First-principles data

crystal; space group; system; functional; lowest optical phonon at the zone centre (negative if imaginary) [cm⁻¹]
CaYNi2; P4/mmm; on the lattice of CaYPt2; PET-OMat-S (machine-learned potential); 74.00